Calculated properties

* LiZn2F5 (#15), temperature: 300: r2SCAN c-axis lattice thermal conductivity at room temperature from the Boltzmann transport equation with r2SCAN 1.92 W/(m·K)